Calculated properties

## the insertion of AlCl into H3Si-NH2
CCSD(T) (Psi4, jul-cc-pV(D+d)Z) results
complex binding energy: 33.22 kJ/mol
barrier to insertion: 72.24 kJ/mol
reaction energy ΔE: -107.30 kJ/mol